When monoclinic francium tin bromide Fr3SnBr5 (space group C2/c, monoclinic) is calculated with r2SCAN+rVV10, the density is 5.11 g/cm³ and the energy above competing phases is 9 meV/atom.
We ran r2SCAN+U on tetragonal FeP2O6 (space group I-42m, tetragonal) and found that its density is 2.00 g/cm³.
We ran DFT (r2SCAN) on cubic hafnium iron phosphide HfFe4P12 (space group Im-3, cubic) and found that its density is 5.60 g/cm³, its cohesive energy is 4.29 eV/atom and its states at Fermi level is 0.051 per eV per atom.
When triclinic potassium tungsten fluoride K2WF7 (space group P1, triclinic) is calculated with r2SCAN+U, the density is 3.72 g/cm³ and the energy above competing phases is 20 meV/atom.
When orthorhombic VIBr (space group Pnma, orthorhombic) is calculated with DFT (r2SCAN), the density is 4.95 g/cm³, the energy above competing phases is 56 meV/atom and the cohesive energy is 3.45 eV/atom.
When trigonal Cs2Al2Sb2O7 (space group P-3m1, trigonal) is calculated with DFT (r2SCAN), the density is 4.41 g/cm³ and the cohesive energy is 4.90 eV/atom.
When tetragonal SmSF (space group P4/nmm, tetragonal) is calculated with DFT-PBE, the density is 6.37 g/cm³ and the energy above competing phases is -27 meV/atom. In the lab, SmSF (P4/nmm) shows a density of 6.49 g/cm³ (tetragonal PbFCl type, X-ray density).
We ran DFT (r2SCAN) on tetragonal tantalum iridium phosphide Ta4Ir5P5 (space group I-4, tetragonal) and found that its density is 12.23 g/cm³, its energy above competing phases is 282 meV/atom and its cohesive energy is 6.62 eV/atom.
We ran r2SCAN+U on Mg2MnWO6 (space group R3) and found that its density is 5.86 g/cm³ and its energy above competing phases is 17 meV/atom.
When rhombohedral ytterbium platinum bromide Yb2Pt2Br (space group R-3m, rhombohedral) is calculated with DFT (r2SCAN), the density is 10.57 g/cm³, the energy above competing phases is 176 meV/atom, the cohesive energy is 4.64 eV/atom and the states at Fermi level is 0.80 per eV per atom.
When orthorhombic KPbBrF2 (space group Cmcm, orthorhombic) is calculated with r2SCAN+rVV10, the density is 5.51 g/cm³ and the cohesive energy is 3.83 eV/atom.
We ran DFT (r2SCAN) on cubic intermetallic ScOsGa2 (space group Pm-3m, cubic) and found that its density is 9.77 g/cm³, its cohesive energy is 4.76 eV/atom and its states at Fermi level is 0.53 per eV per atom.
When orthorhombic lithium zinc vanadate (space group I212121, orthorhombic) is calculated with DFT (r2SCAN), the density is 3.75 g/cm³, the energy above competing phases is 17 meV/atom and the cohesive energy is 5.03 eV/atom. In experiments on LiZnVO4 (spinel, Fd-3m), the density is 4.34 g/cm³ (high-pressure spinel form, X-ray density).
When Li2AgLuCl6 (space group P312) is calculated with DFT (r2SCAN), the density is 3.79 g/cm³ and the cohesive energy is 3.76 eV/atom.
When orthorhombic silver lead tin sulfide Ag2PbSnS4 (space group I222, orthorhombic) is calculated with r2SCAN+rVV10, the density is 5.98 g/cm³ and the cohesive energy is 3.54 eV/atom.
We ran r2SCAN+U on monoclinic rubidium vanadium oxide Rb2VO3 (space group C2/m, monoclinic) and found that its density is 3.82 g/cm³ and its energy above competing phases is 35 meV/atom.
We ran DFT (r2SCAN) on tetragonal calcium copper oxychloride (space group I4/mmm, tetragonal) and found that its density is 3.63 g/cm³, its energy above competing phases is -1 meV/atom and its cohesive energy is 4.67 eV/atom.
We ran DFT-PBE on cubic intermetallic Tm3Pt (space group Pm-3m, cubic) and found that its density is 12.21 g/cm³, its energy above competing phases is 328 meV/atom and its states at Fermi level is 1.33 per eV per atom.
When hexagonal intermetallic La2Lu3Pb3 (space group P63/mcm, hexagonal) is calculated with DFT (r2SCAN), the density is 9.61 g/cm³, the cohesive energy is 4.24 eV/atom and the states at Fermi level is 0.475 per eV per atom.
When Mg4Mn5(AsO4)6 (space group C2) is calculated with r2SCAN+U, the density is 4.33 g/cm³ and the energy above competing phases is 28 meV/atom.
When orthorhombic intermetallic LaGdCu7 (space group Cmc21, orthorhombic) is calculated with DFT-PBE, the density is 8.38 g/cm³, the energy above competing phases is 41 meV/atom, the cohesive energy is 3.78 eV/atom and the states at Fermi level is 0.59 per eV per atom.
When orthorhombic scandium nickel boride ScNiB (space group Cmcm, orthorhombic) (spin-unpolarized) is calculated with DFT (r2SCAN), the density is 5.27 g/cm³, the cohesive energy is 5.46 eV/atom and the states at Fermi level is 0.55 per eV per atom.
When rhombohedral magnesium indium selenide (space group R-3m, rhombohedral) is calculated with DFT (r2SCAN), the density is 4.83 g/cm³, the energy above competing phases is -15 meV/atom and the cohesive energy is 3.30 eV/atom.
We ran DFT (r2SCAN) on monoclinic sodium lithium iron oxide NaLi2Fe3O6 (space group C2/m, monoclinic) and found that its density is 4.43 g/cm³ and its cohesive energy is 4.75 eV/atom.